According to DFT-r2SCAN, Y7Pt2Bi2 [Imm2] has a formation energy per atom of -0.93 eV atom⁻¹.
According to DFT-r2SCAN, V2Rh3Pt3 [Pm] has a DOS(E$_F$) (with SOC) of 0.82 per eV per atom and an atomisation energy per atom including spin-orbit effects of 5.54 eV atom⁻¹.